AuZn (space group P-6m2) by WC -> DOS near E_F (about ±0.2 eV) 0.383 states/eV per atom
VMoSi3Ge (space group Cm, no. 8), +3% biaxial strain in the (100) plane by vdW-DF2 -> DOS near E_F (about ±0.2 eV) 0.429 states/eV per atom, E(ε) − E(0) 22.58 meV atom⁻¹, average in-plane stress (σ_xx + σ_yy)/2 (tensile > 0) 7.851 GPa
Sc2ZrRu3Si3 (space group Amm2) by r²SCAN -> DOS near E_F (about ±0.2 eV) 0.339 states/eV per atom
BaNaMg2In2 (space group P-3m1, no. 164), on the lattice of BaCaMg2In2 by vdW-DF-cx -> DOS near E_F (about ±0.2 eV) 0.685 states/eV per atom
B2 CoGa (space group Pm-3m) by GGA-PBEsol -> DOS near E_F (about ±0.2 eV) 0.706 states/eV per atom, average v_F 2.662 10⁵ m/s
RuPb2 (space group I4/mcm, no. 140), at 6 GPa by GGA-PBEsol -> DOS near E_F (about ±0.2 eV) 0.821 states/eV per atom
SnSi2 (space group Imma, no. 74), at 0.5 GPa by revTPSS -> DOS near E_F (about ±0.2 eV) 0.119 states/eV per atom
ScRhCuSi (space group F-43m, no. 216), on the lattice of ScRhCuAl by LAK -> DOS near E_F (about ±0.2 eV) 0.524 states/eV per atom, average v_F 4.445 10⁵ m/s
Mo3Au2 (space group I4/mmm, no. 139), on the lattice of Ta3Au2 by r²SCAN -> DOS near E_F (about ±0.2 eV) 0.638 states/eV per atom
TiNiAl (space group P63/mmc) by r²SCAN -> DOS near E_F (about ±0.2 eV) 0.757 states/eV per atom
W2RhCo (space group I4/mmm, no. 139) by SOGGA -> DOS near E_F (about ±0.2 eV) 0.507 states/eV per atom, average v_F 6.357 10⁵ m/s
Zr2InC (space group R3m, no. 160) by r2SCAN+rVV10 -> DOS near E_F (about ±0.2 eV) 0.261 states/eV per atom, average v_F 5.988 10⁵ m/s
Ir3Ni3Ge2Si (space group P-62m) by SCAN -> DOS near E_F (about ±0.2 eV) 0.558 states/eV per atom
NbMoN (space group P4/nmm) by HSE12+SOC -> DOS near E_F (about ±0.2 eV) 0.215 states/eV per atom
V5Mo (space group P-3m1, no. 164), -1.2% biaxial strain in the (0001) plane by WC -> DOS near E_F (about ±0.2 eV) 1.469 states/eV per atom
Si2Ge3C (space group Imm2, no. 44), -0.5% biaxial strain in the (001) plane by GFN1-xTB (tight binding) -> DOS near E_F (about ±0.2 eV) 0.030 states/eV per atom, E(ε) − E(0) 0.454 meV atom⁻¹, average in-plane stress (σ_xx + σ_yy)/2 (tensile > 0) -0.688 GPa
Ta4NbW (space group C2/m, no. 12), +1.6% biaxial strain in the (010) plane, other dimensions held by optB86b-vdW -> DOS near E_F (about ±0.2 eV) 1.215 states/eV per atom
CuPO2 (space group I-42d, no. 122) by MS0 -> DOS near E_F (about ±0.2 eV) 0.360 states/eV per atom
Sr4CuAu (space group P4/mmm, no. 123) by GGA-PBEsol -> DOS near E_F (about ±0.2 eV) 1.071 states/eV per atom, shear modulus (VRH average) 5.20 GPa, VRH-averaged elastic modulus E 14.54 GPa, elastic stiffness constant C11 32.52 GPa, elastic stiffness constant C12 29.17 GPa, elastic stiffness constant C13 9.38 GPa
Fe2GaV (space group Fm-3m), -1.5% biaxial strain in the (001) plane by GGA-PBEsol -> DOS near E_F (about ±0.2 eV) 0.170 states/eV per atom, average v_F 2.149 10⁵ m/s, E(ε) − E(0) 7.113 meV atom⁻¹, average in-plane stress (σ_xx + σ_yy)/2 (tensile > 0) -6.813 GPa
NbRu4Mo (space group P-6m2, no. 187), on the lattice of NbW4Mo by HSE -> DOS near E_F (about ±0.2 eV) 0.289 states/eV per atom
TaMoPd2 (space group Cmmm, no. 65) by r²SCAN -> DOS near E_F (about ±0.2 eV) 0.649 states/eV per atom, average v_F 4.292 10⁵ m/s, orientationally averaged unscreened plasma frequency 5.353 eV, ρ_0λ averaged over transport directions 9.689 10⁻¹⁶ Ω m²
Al4AuCu (space group I422, no. 97), on the lattice of Mg4AuCu by GGA-PBEsol (remark: doubtful) -> DOS near E_F (about ±0.2 eV) 0.410 states/eV per atom
Sn2SSeTe2 (space group P3m1), +1% biaxial strain in the (0001) plane by r2SCAN+D3(BJ) -> DOS near E_F (about ±0.2 eV) 0.178 states/eV per atom, E(ε) − E(0) 1.698 meV atom⁻¹, average in-plane stress (σ_xx + σ_yy)/2 (tensile > 0) 0.967 GPa
HfZrMoTe6 (space group P3m1) by BEEF-vdW -> DOS near E_F (about ±0.2 eV) 0.431 states/eV per atom
Zn3Cu (space group I4/mmm, no. 139) by r2SCAN+SOC -> DOS near E_F (about ±0.2 eV) 0.213 states/eV per atom, average v_F 11.94 10⁵ m/s
BaCoPtP2 (space group I-4m2, no. 119) by vdW-DF2 -> DOS near E_F (about ±0.2 eV) 0.707 states/eV per atom, spin polarization near E_F 9.50 %, maximum local spin moment 1.346 μB
ω-titanium by SG4 (remark: doubtful: the average over energy may be far from the value at the Fermi level itself, and can even change the other way) -> DOS near E_F (about ±0.2 eV) 0.976 states/eV per atom
Zr4PdHg (space group P4/mmm) by BLYP -> DOS near E_F (about ±0.2 eV) 0.896 states/eV per atom
CrIrTe (space group Cmcm, no. 63), +3.6% shear strain between [010] and [001] by r2SCAN+rVV10 -> DOS near E_F (about ±0.2 eV) 0.358 states/eV per atom
WO2 (space group Fm-3m), +1% biaxial strain in the (001) plane by HSE -> DOS near E_F (about ±0.2 eV) 0.560 states/eV per atom, average v_F 2.125 10⁵ m/s, E(ε) − E(0) -37.56 meV atom⁻¹, average in-plane stress (σ_xx + σ_yy)/2 (tensile > 0) -8.006 GPa
W2CrSi2C5 (space group P3m1, no. 156) by GGA-PBEsol -> DOS near E_F (about ±0.2 eV) 0.425 states/eV per atom, spin polarization near E_F 15.58 %, maximum local spin moment 1.041 μB